First-principles data

Pt4Ir (I4/m) (-1% uniaxial strain along [110]) was studied in DFT (r2SCAN) (remark: without LO-TO splitting), where its highest zone-center phonon frequency equals 178 cm⁻¹.
Within DFT (LDA), Al7P5As2 (R3m) is found to have a hole mass (harmonic mean over directions) of 0.387 m_e.
Within hybrid DFT (HSE06), stannite SnHgCu2Te4 is found to have a theoretical band gap of 0.4 eV.
Within DFT (PBEsol), cubic Al3Ti is found to have an electron-phonon coupling constant λ of 0.331 and an electrons' mean free path at 300 K of 9.052 nm.
Ga3Al3P4Bi2 (Pmm2) was studied in PET-MAD-S 1.6 (machine-learned potential), where its formation energy equals -0.3 eV per atom.
Cs2RbMg3H9 (R-3m) was studied in DFT (r2SCAN), where its density equals 2.974 g/cm³, its mean distance to the nearest neighbour equals 2.217 Å, its lattice constant a equals 6.148 Å, its lattice constant c equals 22.18 Å, its mean distance from Cs to its 12 nearest neighbours equals 3.136 Å and its mean distance from Rb to its 12 nearest neighbours equals 3.115 Å.
Within rVV10, ZrCl3Br (Pmn2_1) is found to have a volume of 32 Å³ per atom.
Within DFT (r2SCAN), YAl3O6 (R3) (+2.25% uniaxial strain along [0001], other dimensions held) is found to have a static dielectric constant of 14.
GaIr2Sc3 (P4/mmm) was studied in HISS (remark: doubtful), where its density of states within about 0.2 eV of the Fermi level equals 0.151 states/eV per atom.
Within LAK, zinc-blende BeSe (F-43m) is found to have a volume of 18 Å³ per atom.
Within WC, V4Ta2ZrHfGe4 (I4mm) (remark: doubtful: it includes the strain energy of another functional's geometry) is found to have a formation energy of -0.6 eV per atom.
AlZrSr2O6 (Fm-3m) was studied in DFT (LDA), where its formation energy equals -3.3 eV per atom.
Ti4Zr4SiGe3 (I4mm) was studied in DFT (PBEsol), where its density of states within about 0.4 eV of the Fermi level equals 0.823 states/eV per atom, its shear modulus (Hill average) equals 61.99 GPa, its Young's modulus (Hill average) equals 161.9 GPa, its highest zone-centre vibration of the computed cell equals 347.9 cm⁻¹, its energy of mixing from ZrTiSi and ZrTiGe in the P4/nmm structure equals 0.067 meV/atom and its Poisson's ratio (Hill average) equals 0.306.
SrCu2O2 (I41/amd) was studied in DFT (r2SCAN), where its lowest optical phonon at the zone centre (negative if imaginary) equals 56.83 cm⁻¹.
Sr4SeS5 (Cm) was studied in r²SCAN+D3(BJ)-ATM (remark: doubtful), where its mean electron effective mass equals 0.47 electron masses.
Within hybrid DFT (HSE06), Mn2Fr2BrCl5 (Amm2) (+0.8% uniaxial strain along [100]) (remark: not the ground state) is found to have a lattice constant a of 6.436 Å, a lattice constant b of 7.599 Å, a lattice constant c of 13.12 Å, a density of 4.207 g/cm³, a mean distance to the nearest neighbour of 2.809 Å and a shortest distance from Br to its first shell of neighbours of 2.723 Å.
Within sX-LDA, Tl3Sr2BaS3Cl3 (Cm) is found to have an energy of mixing from SrTlSCl and BaTlSCl in the R3m structure of -1.453 meV/atom.
Sn2CuSb (R3m) was studied in r²SCAN+SOC, where its theoretical band gap equals 0.0 eV.
Ag4CaP2 (Cmmm) (at 5 GPa) was studied in rev-vdW-DF2, where its density of states within about 0.2 eV of the Fermi level equals 0.248 states/eV per atom.
Cd2Cu2Ba2S5 (C2/m) (+1% uniaxial strain along [001]) was studied in DFT (r2SCAN), where its static dielectric constant equals 15.
Al2Ga5SbAs6 (R3m) (+3% uniaxial strain along [11-20], other dimensions held) was studied in MACE-MPA-0 (machine-learned potential), where its lowest optical phonon at the zone centre (negative if imaginary) equals 28.32 cm⁻¹.
Within PET-OMat-S (machine-learned potential), Sn2Ni3Cu3 (Fmmm) (remark: doubtful: the cell and its end members may not have kept one structure) is found to have an energy of mixing from Ni3Sn and Cu3Sn in the Pm-3m structure of -5.264 meV/atom.
SnPt6Nb (P4/mmm) was studied in optB88-vdW, where its formation energy equals -0.5 eV per atom.
Within PBEsol+SOC, NiCs2F5 (P4/mmm) (-3.6% uniaxial strain along [001]) is found to have a largest spin moment on one atom of 0.552 μB and a largest orbital moment on one atom, in size of 0.010 μB.